Calculated properties

[RPBE ΔSCF on r2SCAN+rVV10 geometries] clean Ir(111), surface Ir atom (bonded to 9 Ir, and to C of the adsorbate; 0.2 Å above the adsorbate-free surface's top heavy atom; one of 2 alike) beside intact adsorbed aniline, coverage 0.98 × 10¹⁴ cm⁻² (remark: its lab check passed, but had no case like this): Ir 4f7/2 core-level binding energy relative to E_F (calibrated against one experimental peak) = 60.42 eV, Ir 4f7/2 binding energy shift relative to the substrate peak = -0.39 eV